First-principles data

HSE06 run on francium sodium phosphide (FrNa₂P) (Pmmn), C_{P}, 1 out of 8 (remark: doubtful: the k-mesh, or the interpolation on it, may be too coarse) finished: net spin magnetisation per cell = 3 μ_B, max. atomic spin moment m_s = 0.997 μ_B
PBEsol run on FeNi4, (100) film, about 7 Å thick ({211} on the underlying cubic axes), with Co for the outermost Ni finished: density of states within about 0.2 eV of the Fermi energy = 1.383 states/eV per atom, spin polarization near the Fermi level = -75.21 %, max. atomic spin moment m_s = 2.681 μ_B
PET-OMat-S (machine-learned potential) run on intermetallic CaMgNi₂In₄ (Amm2) finished: bulk modulus B = 63 GPa
PBEsol run on W4C3 (R-3m) finished: lowest q = 0 optical phonon frequency ν_opt (minus sign if imaginary) = 58.55 cm-1
HSE06 run on Ca3Sn2PbHg3O6Cl6 (Cm) finished: crystal density = 5.619 g cm⁻³, mean NN distance = 2.350 angstrom, lattice parameter a = 12.02 angstrom, lattice parameter b = 11.10 angstrom, cell length c = 7.703 angstrom, angle β between the conventional lattice vectors a and c = 122.0 °
HSE06 run on Sn₂Ge₃Te₅ (010) surface (Cm), slab thickness = 6.4 Å (remark: doubtful: it includes the strain energy of another functional's geometry) finished: E_surf = 0.32 J m-2
HSE06 run on MoO₂Cl₂ (Cc), sheet, 1-layer-thick film finished: computed minimum direct band gap = 3.382 eV
r2SCAN run on barium nickel ruthenium germanide (BaNiRuGe₂) (I-4m2), (100) face, slab thickness = 6.1 Å finished: E_surf = 1.26 J m-2
PET-OMat-S (machine-learned potential) run on zirconium titanium chromium nitride (Zr₂Ti₂CrN₅) (I4mm) (remark: not the ground state; without LO-TO splitting) finished: highest optical phonon frequency at Γ = 599 cm-1
MACE-MPA-0 (machine-learned potential) run on intermetallic Ca₃Tl₄Al₂ (C2/m) finished: mean atomic volume = 26.8 Å³/atom
HSE06 run on scandium aluminum nitride (ScAlN₂) (P3m1) finished: computed width of the largest electronic gap close to E_F = 4.365 eV, computed HOMO-LUMO energy gap ΔE_HL = 4.365 eV
PBEsol+D3 run on In₄PAs₃ (100) surface (Pmn2₁), slab thickness = 10.7 Å finished: IP = 4.94 eV
PBEsol run on intermetallic TaIrRh (P6₃/mmc) (remark: without LO-TO splitting) finished: highest optical phonon frequency at Γ = 221 cm-1
r2SCAN run on indium aluminum nitride (InAl₄N₅) (Imm2), v_{N}⁰ (next to 2 Al and 2 In), supercell size: 50 atoms finished: mean outward displacement of first-shell atoms from the defect site = -0.038 angstrom, maximum host-atom displacement = 0.203 angstrom
r2SCAN run on intermetallic YZr₂Ga₉ (P4/mmm), Ta_{Zr}, 1 out of 4 finished: density of states within about 0.4 eV of the Fermi energy = 0.371 states/eV per atom
EAM (force field) run on intermetallic Ag₂CuAl₂ (R3m) (remark: without LO-TO splitting) finished: highest optical phonon frequency at Γ = 283 cm-1
DD-r2SCANH run on zinc-blende AlP (F-43m), Pd_{Al}, 1 out of 27 (remark: doubtful) finished: computed width of the largest electronic gap close to E_F = 0.995 eV, computed HOMO-LUMO energy gap ΔE_HL = 0.995 eV, net spin magnetisation per cell = 3 μ_B, max. atomic spin moment m_s = 0.829 μ_B; vs observed: undoped AlP (F-43m): band gap 2.45 eV (300 K, indirect)
vdW-DF3-opt2 run on intermetallic Ir₃Zn (100) surface (I4/mmm), slab thickness = 5.7 Å finished: density of states within about 0.2 eV of the Fermi energy = 1.101 states/eV per atom
PBEsol run on Zr₆B₂CS₃ (C2/m) finished: mean atomic volume = 15.6 Å³/atom
HSE06 run on CdZn5Te6 (P3m1), neutral Zn vacancy (site 5 of 5), 36-atom cell, from the pure elements (remark: doubtful: it includes the strain energy of another functional's geometry) finished: formation energy E_f = 3.27 eV
PBEsol run on barium gallium germanide (Ba₃Ga₂Ge₂) (Immm), (010) face, slab thickness = 7.5 Å finished: work function Φ = 3.18 eV
HSE06 run on sodium lithium zinc selenide (NaLiZnSe₂) (C2/m), (010) face, slab thickness = 8.1 Å finished: E_surf = 0.45 J m-2
r2SCAN run on Sc3SiC (Pm-3m), In substituting for Si, 12.5% In finished: density of states within about 0.4 eV of the Fermi energy = 0.390 states/eV per atom
LDA run on Ga₂InB₂Sb₅ (11-20) surface (R3m), slab thickness = 6.1 Å finished: density of states within about 0.2 eV of the Fermi energy = 0.159 states/eV per atom